CuInGe2O6 in R3, cadmium at the copper position, 1 out of 4 by GGA-PBEsol -> ΔE_sub -0.9 eV
indium(II) sulfide (InS) in Pnnm, germanium at the sulfur position, 1 out of 16 by HSE (remark: doubtful: it includes the strain energy of another functional's geometry) -> ΔE_sub 2.6 eV
InGa7P6Sb2 in Pm, Sn substituting for Sb (next to 3 Ga and 1 In), 1 in 4 by MACE-MPA-0+D3(BJ) (machine-learned potential) -> ΔE_sub 0.5 eV
Pd2AuBi in Fm-3m, antimony at the bismuth position, 1 out of 8 by vdW-DF3-opt1 (remark: doubtful: it includes the strain energy of another functional's geometry) -> ΔE_sub -0.3 eV
Au2Ag in I4/mmm, cadmium at the silver position, 1 out of 9 by GGA-PBEsol -> ΔE_sub -0.3 eV
HfZrAsP in P-6m2, chlorine at the phosphorus position, 1 out of 8 by r2SCAN+SOC (remark: doubtful: it includes the strain energy of another functional's geometry) -> ΔE_sub 2.1 eV
Mg2NbIn in P4/mmm, cadmium at the indium position, 1 out of 8 by HSE -> ΔE_sub 0.5 eV
Pt2CuAl in I4/mmm, tin at the aluminum position, 1 out of 8 by HSE (remark: doubtful) -> ΔE_sub 1.5 eV
Ag3InAl2Se6 in I-4, Cd substituting for Al (site 3 of 3), 1 in 4 by GGA-PBEsol -> ΔE_sub 1.6 eV
germanium carbide (GeC) in P3m1, boron at the carbon position (site 4 of 5), 1 out of 15 by r²SCAN -> ΔE_sub 0.9 eV
paolovite (Pd2Sn), bismuth at the tin position, 1 out of 8 by r2SCAN+D3(BJ)+SOC (remark: doubtful: it includes the strain energy of another functional's geometry) -> ΔE_sub 1.3 eV
TaS2 in R-3m, Te substituting for S (site 2 of 2), 1 in 16 by SCAN+rVV10 (remark: doubtful: it includes the strain energy of another functional's geometry) -> ΔE_sub 1.5 eV
PdTeI in P4_2/mmc, bromine at the tellurium position, 1 out of 8 by r²SCAN -> ΔE_sub 0.1 eV
HfZrIr4Zn2 in P4/mmm, Ta substituting for Zr, 1 in 4 by GGA-PBEsol -> ΔE_sub 0.7 eV
ZrSn3S6Se2 in P3m1, tellurium at the selenium position (next to 3 Zr), 1 out of 6 by r2SCAN+D3(BJ) -> ΔE_sub 0.9 eV
Au6Zn8Sn in R-3, gallium at the zinc position (6-fold site), 1 out of 16 by HSE -> ΔE_sub 0.0 eV